{"formula": "m-hafnium oxide", "case": "Hf self-interstitial (Hf_i), charge +3, spin 1/2, about C1 symmetry, nucleus: Hf with 7 O at 2.02 to 2.38 Å and 1 Hf at 2.56 Å, part of the defect and with the most spin", "xc": "HSE06", "remark": "hardly checked against measurements for such a metal; the orbital term is left out, and may be large; the isotropic part lacks core polarization", "principal component of A(¹⁷⁷Hf) with the smallest absolute value [MHz]": -18.6, "principal component of A(¹⁷⁷Hf) with the second-largest magnitude [MHz]": 22.7, "¹⁷⁷Hf HFC principal value A_ii (greatest in magnitude) [MHz]": -28.3}
{"formula": "ordered Hf0.5Zr0.5O2", "sg": "Pc, no. 7", "case": "Ga dopant on a Hf site (Ga_Hf), polar orthorhombic phase, Hf and Zr in alternate (001) planes, charge 0, spin 1/2, about C1 symmetry, nucleus: Hf with 7 O at 2.03 to 2.28 Å, 4.7 Å from the atom with the most spin", "xc": "HSE06", "remark": "a lower, rearranged state exists; the isotropic part lacks core polarization", "principal component of A(¹⁷⁷Hf) with the smallest absolute value [MHz]": 1.65, "principal component of A(¹⁷⁷Hf) with the second-largest magnitude [MHz]": 1.70, "¹⁷⁷Hf HFC principal value A_ii (greatest in magnitude) [MHz]": 4.20}
{"formula": "zircon-type hafnium silicate", "case": "Si-on-Hf antisite defect (Si_Hf), charge +1, spin 1/2, about C1 symmetry, nucleus: Hf with 8 O at 2.06 to 2.52 Å, 2.15 Å from the atom with the most spin", "xc": "HSE06", "remark": "a lower, rearranged state exists; the isotropic part lacks core polarization", "principal component of A(¹⁷⁷Hf) with the smallest absolute value [MHz]": -15.2, "principal component of A(¹⁷⁷Hf) with the second-largest magnitude [MHz]": -15.8, "¹⁷⁷Hf HFC principal value A_ii (greatest in magnitude) [MHz]": -16.4}